Computed values

At the r²SCAN+rVV10, calibrated level, Na3Co2SbO6 in C2/m shows an isomer shift of ¹²¹Sb of 7.14 mm/s.